Simulation summary

Crystal & Case & Theory & Remark & Initial-state ΔBE(O 1s) vs. the O mean in the defect-free film [eV] & Initial-state contribution to the O 1s binding energy shift, referenced to the same atom with no defect present [eV] \\
\hline
low-density amorphous InGaZnO$_{4}$ (5.24 g/cm³) & O atom (bonded to 1 In, 1 Ga and 2 Zn; 3.42 Å from the defect) at an O vacancy holding one H (charge -1; as H on metal; the missing O was bonded to 1 Ga and 2 Zn; nearest metals Zn at 1.6 Å, Ga at 1.7 Å, Zn at 2.1 Å, Zn at 2.8 Å and Zn at 3.7 Å) & r²SCAN & not checked against measurements; a learned potential made the glass; it may ionize in a larger cell; metals trap two of the electrons, and in HSE06 such forms are almost never as stable as charge +1; without the cell's charged background, about 0.2 eV higher per unit of positive charge; with the core hole its sign may differ & 0.10 & -0.17 \\